DFT results

compound, symmetry, system, functional, remark, result
IrF₆(a) → IrF₅(a) + F(a) on the Ir(211) surface with a preadsorbed fluorine density of 11.0 atoms/nm², -, surface cell area 1.09 nm², harmonic transition-state theory on r2SCAN+rVV10//rev-vdW-DF2, "the same calculation in rev-vdW-DF2 missed its lab check on clean surfaces' barriers; the layer rearranges into a higher form than its reference, and a lower one may exist; the barrier may be too high, as the path starts above the reactants' lowest state; a lower path, on which other bonds change too, may exist; may be too fast, as any rise to the separated fragments isn't counted", log10 of the rate constant of the forward reaction in s⁻¹ at 200 °C 1.5; log10 of the rate constant of the forward reaction in s⁻¹ at 300 °C 3.5; log10 of the rate constant of the forward reaction in s⁻¹ at 400 °C 4.9
amorphous In-Ga oxide (In:Ga = 1:2), -, "O atom (neighbours Ga at 1.77 Å (which has 4 O), In at 2.13 Å (4 O), In at 2.14 Å (6 O); 2.95 Å from the defect) at an O vacancy (charge 0; the missing O was bonded to 3 Ga; nearest metals Ga at 1.5 Å, In at 2.2 Å, Ga at 2.8 Å, Ga at 2.9 Å and Ga at 3.4 Å), 1 eV broadening, energy scale calibrated to ZnO's measured peak", r2SCAN with half a core hole, such values missed their lab check; a learned potential made the glass, O K-edge XANES onset energy at σ = 0.25 Mb 531.76 eV; center of mass of the O K-edge XAS spectrum between 528 and 548 eV 538.98 eV; O K-edge NEXAFS peak position (1st of 2) 535.0 eV; O K-edge photoabsorption peak location (no. 2 of 2) 538.0 eV
GaAs, -, "oxygen incorporated on the arsenic sublattice complexed with a gallium-site vacancy, net spin moment: 1 μB for charge -1, 0 μB for charge -2", HISS, "such barriers missed their lab check, and real ones can be far lower", "Marcus-theory energy barrier to electron capture, initial charge -1 0.43 eV; Marcus-theory energy barrier to hole capture, initial charge -2 0.13 eV"
AlN, -, "sulfur incorporated on the nitrogen sublattice complexed with titanium incorporated on the aluminum sublattice, minimum-energy configuration at every charge state", DD-r2SCAN, not checked against measurements, "algebraically smallest eigenvalue of P_ij, the elastic dipole tensor, in the 0 charge state (positive if the crystal expands) 19.8 eV; second-largest principal component of the elastic dipole tensor for charge state 0 (positive if the defect expands the lattice) 26.7 eV; largest principal value of the elastic dipole tensor in charge state 0 (positive for lattice expansion) 26.7 eV"
β-Ga₂O₃, "C2/m, No. 12", "fluorine incorporated on the oxygen sublattice complexed with a gallium-site vacancy, Ga site with 4 O neighbours at a mean 1.84 Å and O site with 3 Ga neighbours at a mean 1.91 Å, magnetic moment 1 μ_B at q = -1 and 0 μ_B at q = -2, metastable configuration at q = -2", DD-r2SCAN, -, generalised configuration coordinate offset ΔQ between the -1 and -2 charge states 2.49 amu^½ Å; ΔR_max between charge states -1 and -2 0.19 Å
"(0001) face of 4H-SiC fully covered with OH, one on each surface Si atom", -, "ordered monolayer of the silanetriol C10H7F17O3Si (O-H* + R-Si(OH)3 → O-Si(OH)2R* + H2O, R = 1H,1H,2H,2H-perfluorodecyl)", rev-vdW-DF2, "this kind of calculation missed its lab check; on the hexagonally stacked one of this polytype's two terraces; the silanes aren't cross-linked; at one density or more, the reference surface relaxed to a lower form", "grafting density giving the lowest per-molecule energy (of 2.44, 3.05 and 3.49) 2.44 molecules/nm²"
gas-phase ligand exchange between Hf(C₂H₅)Cl₃ and Zn(C₂H₅)₂ to form Hf(C₂H₅)₂Cl₂ and Zn(C₂H₅)Cl, -, -, ωB97X-D3(BJ), -, d(Hf-Cl) for the reacting bond of reactant 1 2.33 Å; Hf–Cl Mayer bond order in the first reactant (reacting bond) 1.13; Hirshfeld partial charge on the Hf atom of the first reactant 0.67 e; length of the reacting Zn–C bond in the second reactant 1.96 Å; Mayer bond order (MBO) of the reactive Zn–C bond in the second reactant 0.97; Hirshfeld charge on Zn in the second reactant 0.48 e
the reaction HCl* + O* → OH* + Cl* on Al/Cu-terminated θ-CuAl2(101), -, -, rev-vdW-DF2, not checked against measurements, ΔE_r (each adsorbed species calculated separately) -0.82 eV
antiparallel bilayer of GaSe-type AlS on GaS in AbbA CbbC stacking, -, "anion positions in capital letters, lowest plane first, strained to remove the lattice mismatch", rev-vdW-DF2, not checked against measurements, valence band edge referenced to the upper vacuum level -6.150 eV; conduction band minimum relative to the top vacuum level -4.333 eV
S-on-O substitution near the interface between an amorphous HfO₂ overlayer and a WS₂ monolayer, -, "3-coordinated site (all Hf) in amorphous HfO₂, 6.0 Å away from interface 1", HISS, one site in one model; the same calculation in HSE06 missed its lab check, (+2/0) charge transition level above the VBM of monolayer WS₂ 0.70 eV
cubic Sc₂O₃, "Ia-3, No. 206", "chlorine hopping between interstitial positions, path: the lowest for long-range travel, charge +1", HSE, a rival form or path lies close; not checked against measurements, "lowest principal component of the activation elastic dipole tensor, transition state minus the orientation average of the ground state (positive if the crystal expands) -12.6 eV; ΔP_2 (ΔP_1 ≤ ΔP_2 ≤ ΔP_3), principal values of the saddle-point elastic dipole minus the orientation-averaged ground-state dipole, positive = expansive -9.7 eV; largest principal value of the saddle-point elastic dipole tensor relative to the orientationally averaged ground-state dipole tensor (positive for lattice expansion) 8.0 eV"
bulk diffusion of In in fcc Rh, -, -, GGA-PBEsol, the same calculation in r2SCAN missed its lab check, In–V pair migration energy (Rh sites) 2.02 eV
outward diffusion of H at the Mo(100) surface, -, "the most weakly bound atom of an adsorbed layer of 15.1 H atoms/nm² (12 per cell), with the others left on the surface, from its most stable site up to 2.15 Å deep to that on the surface, no tunneling", r2SCAN+rVV10 + harmonic transition-state theory on rescaled rev-vdW-DF2 geometries and vibrations, not checked against measurements, log10 of the rate coefficient in 1/s at 200 °C 11.5; log10 of the rate coefficient in 1/s at 300 °C 11.8; log10 of the rate coefficient in 1/s at 400 °C 12.1
bulk SnF4, I4/mmm, etch reaction SnF4(s) + 3 HCOOH(g) → SnF(HCOO)3(g) + 3 HF(g), RPBE//r2SCAN+rVV10, only r2SCAN+rVV10 has a lab check's verdict, overall reaction energy per atom removed 0.38 eV
MgO, -, "nitrogen incorporated on the oxygen sublattice complexed with scandium incorporated on the magnesium sublattice, minimum-energy configuration at every charge state", HSE, the supercell may bias an open shell's anisotropy; not checked against measurements, "lowest diagonal component of the elastic dipole tensor in its principal axes, for charge state +1 and a Fermi level at the valence band edge (positive if it swells the crystal) 4.2 eV; elastic dipole P_mid (intermediate eigenvalue, positive for outward expansion of the crystal), charge +1, E_F = VBM 8.3 eV; maximum eigenvalue of the elastic dipole tensor P_ij for q = +1 and E_F = E_VBM (positive = expansive) 10.6 eV"
"one CO₂ molecule on a suspended h-BN monolayer with an H-passivated 13-atom hole (three rings sharing one B), one H on each of its 9 rim atoms", -, physically adsorbed, HSE06-D3(BJ) on r2SCAN+rVV10 geometries, -, calculated HOMO–LUMO gap at the Γ point in a periodic sheet of 92 atoms 5.51 eV